- glassy HfSiO4, reaction Si-O + NH3 → Si-NH2 + H-O of one molecule with one Si-O bond, for cleavage of an individual 1.59 Å Si–O bond chosen for a low-lying transition state, target Si bearing 4 O, departing O shared by 1 Si and 1 Hf, bridging angle 117°: transition-state theory on r2SCAN+rVV10 (remark: not checked against measurements; a learned potential made the glass; other bonds change too; may be several orders of magnitude too high; the search is unsure in glasses with a metal; the attacked bond doesn't fully break; no tunnelling or back reaction) log10 of the rate per bond in s⁻¹ (in equilibrium with the gas at 1 bar, 25 °C) -14.7
- glassy MgAl2O4, reaction Al-O + HF → Al-F + H-O of one molecule with one Al-O bond, single site picked for low TS energy, d(Al–O) = 1.76 Å, attacked Al coordination 4 O, leaving O coordination 2 Al + 1 Mg, angles to the bond at that O = 109°, 151°: transition-state theory on r2SCAN+rVV10 (remark: not checked against measurements; a learned potential made the glass; other bonds change too; the search is unsure in glasses with a metal; rough, as the saddle's unstable mode wasn't resolved; the attacked bond doesn't fully break; a higher saddle may lie on the way; no tunnelling or back reaction) log10 of the rate per bond in s⁻¹ (in equilibrium with the gas at 1 bar, 400 °C) 8.7, log10 of the rate per bond in s⁻¹ (in equilibrium with the gas at 1 bar, 900 °C) 7.2
- amorphous LaAlO3, reaction Al-O + NH3 → Al-NH2 + H-O of one molecule with one Al-O bond, at one 1.79 Å bond picked as typical, with the attacked Al bonded to 4 O, and the leaving O to 2 Al and 1 La at angles of 93° and 126° to the bond: transition-state theory on r2SCAN+rVV10 (remark: not checked against measurements; a learned potential made the glass; other bonds change too; may be several orders of magnitude too high; the search is unsure in glasses with a metal; the attacked bond doesn't fully break; includes a lasting rearrangement of the glass; no tunnelling or back reaction) log10 of the rate per bond in s⁻¹ (in equilibrium with the gas at 1 bar, 25 °C) -32.0
- glassy Si2N2O, reaction Si-O + H2S → Si-SH + H-O of one molecule with one Si-O bond, for one representative 1.64 Å Si–O bond, attacked Si coordinated by 1 O and 3 N, leaving O by 2 Si, Si–O–Si angle 114°: transition-state theory on r2SCAN+rVV10 (remark: not checked against measurements; a learned potential made the glass; other bonds change too; may be several orders of magnitude too high; the highest of 2 saddles; the attacked bond doesn't fully break; no tunnelling or back reaction) log10 of the rate per bond in s⁻¹ (in equilibrium with the gas at 1 bar, 25 °C) -56.7